DFT results

formula & space group & case & method & remark & result \\
\hline
HfNiPt$_{2}$Si$_{4}$ & Pm & - & DFT-LDA & - & electronic DOS in a window of about ±0.4 eV centered on the Fermi energy 0.350 states/eV per atom \\
AgCuRb$_{2}$S$_{4}$Zn$_{2}$ & C2/m & - & r2SCANh & doubtful: it includes the strain energy of another functional's geometry & mixing energy relative to RbAgZnS$_{2}$ and RbCuZnS$_{2}$ in the Cmme structure -1.035 meV/atom \\
NaBeP & P4/nmm & (100) surface, 5.6 Å film & N12-SX & - & ionization potential 4.02 eV \\
Ru$_{3}$Sc$_{4}$Si (110) surface & P4/mmm & d$_{slab}$ = 11.4 Å & SG4 & - & work function φ 4.08 eV \\
S$_{3}$Se$_{5}$TaW$_{3}$ & P3m1 & neutral hydrogen at an interstitial site, calculated in a cell of 36 atoms & r2SCAN+D3(BJ) & - & electronic DOS in a window of about ±0.4 eV centered on the Fermi energy 0.136 states/eV per atom \\
Se$_{5}$Ta$_{3}$Te & Cm & - & HSE06+D3(BJ) & - & electronic DOS in a window of about ±0.4 eV centered on the Fermi energy 0.260 states/eV per atom; mixing energy relative to TaTe$_{2}$ and TaSe$_{2}$ in the C2/m structure -0.808 meV/atom \\
Ti5NbCN5 & P3m1 & neutral C-on-N antisite (site 5 of 5), 48-atom cell & r2SCAN+D3(BJ) & - & electronic DOS in a window of about ±0.4 eV centered on the Fermi energy 0.346 states/eV per atom \\
Co$_{3}$GeHf$_{2}$ (10$\bar{1}$0) surface & P6$_{3}$/mmc & d$_{slab}$ = 4.3 Å & HSE06 hybrid DFT & - & work function φ 3.98 eV \\
AlAs$_{5}$BGa$_{3}$ (100) surface & Imm2 & d$_{slab}$ = 7.7 Å & HSE06 hybrid DFT & - & CBM depth below vacuum 4.21 eV \\
tetragonal BCr (100) surface & - & d$_{slab}$ = 4.3 Å & r2SCAN meta-GGA & doubtful & electronic DOS in a window of about ±0.2 eV centered on the Fermi energy 0.645 states/eV per atom; electron spin polarization in an energy window around E$_{F}$ 12.79 %; largest local magnetic moment (spin contribution) 2.311 μB \\
AuBaScTe$_{3}$ (001) surface & P2$_{1}$/m & d$_{slab}$ = 9.6 Å & HSE06 hybrid DFT & - & specific surface energy 0.25 J/m^2 \\
K4Li2AsSb & Amm2 & - & PET-OMat-S (machine-learned potential) & - & elastic-constant Debye temperature T$_{D}$ 206.0 K \\
CrFeGeRu & R3m & - & PBEsol+DMFT & - & largest screened d-shell local moment in the paramagnetic phase 2.294 μB; maximum instantaneous local moment of a d shell 2.790 μB \\
MgO$_{4}$Y$_{2}$ & Imma & strontium-on-yttrium substitution (6-fold site), site fraction 1/8 & r2SCAN meta-GGA & - & theoretical maximum gap around the Fermi energy 3.941 eV; theoretical occupied-unoccupied gap 0.000 eV \\
monoclinic In₂SSeTe & Cm & isolated sheet, 1L & rVV10 & - & formation enthalpy -0.34 eV atom⁻¹ \\
Ti4NiCu & P4/mmm & - & r2SCAN meta-GGA & - & electronic DOS in a window of about ±0.4 eV centered on the Fermi energy 0.714 states/eV per atom; arithmetic mean of the Voigt and Reuss shear moduli 61.02 GPa; aggregate Young's modulus Y (VRH) 160.2 GPa; second-order elastic constant C$_{11}$ 236.9 GPa; second-order elastic constant C$_{12}$ 76.40 GPa; second-order elastic constant C$_{13}$ 120.6 GPa \\
SSeTeZn$_{3}$ (100) surface & Imm2 & d$_{slab}$ = 6.1 Å & r2SCAN meta-GGA & - & specific surface energy 0.41 J/m^2 \\
HfMoN$_{2}$ & P$\bar{6}$m2 & - & GGA-PBEsol & - & elastic-constant Debye temperature T$_{D}$ 612.0 K \\
AsF$_{5}$ORb$_{2}$ & I4mm & - & DFT-LDA & doubtful & harmonic average of the effective mass of holes over crystal directions 2.681 m_0 \\
CoRu$_{4}$ & R$\bar{3}$m & - & PET-OMat-S (machine-learned potential) & - & lowest optical phonon frequency at Γ (imaginary shown as negative) 87.51 cm^-1 \\
AuCuLa$_{2}$ & - & (110) thin film, around 8 Å in thickness, indices relative to the ordered structure's axes, outermost Au exchanged for Ag & GGA-PBEsol & - & mean NN distance 2.854 Å; geometric thickness (center to center of the outermost atoms) 7.149 Å; d$_{NN}$ between a substituted site and the rest of the film 2.633 Å \\
TaNb2AlB8 & P6/mmm & C substituting for B (site 2 of 2), 1 in 32 & r2SCAN meta-GGA & - & electronic DOS in a window of about ±0.4 eV centered on the Fermi energy 0.252 states/eV per atom \\
CdHgO$_{3}$Zn & C2/m & - & GGA-PBEsol & - & theoretical band gap 0.19 eV \\
Bi$_{3}$SbTe$_{2}$ & C2/c & - & BEEF-vdW & - & electronic DOS in a window of about ±0.4 eV centered on the Fermi energy 0.598 states/eV per atom \\